Computed values

| Formula | Space group | Functional | Result |
|---|---|---|---|
| cubic intermetallic PaPt5 | F-43m, #216 | r2SCAN meta-GGA | mean Pa on-site force constant 110 N/m; mean Pt on-site force constant 195 N/m |
| orthorhombic LiAsF6·H2O | Imma, #74 | r2SCAN meta-GGA | mean Li on-site force constant 46 N/m; mean H on-site force constant 291 N/m; mean As on-site force constant 850 N/m; mean O on-site force constant 598 N/m; mean F on-site force constant 190 N/m |